According to GGA-PBEsol, Zn2STe in I-42d has a mean atomic volume of 23.2 Å^3/atom.
According to GGA-PBEsol, Ni6CrAs in P4/mmm has a mean atomic volume of 10.9 Å^3/atom.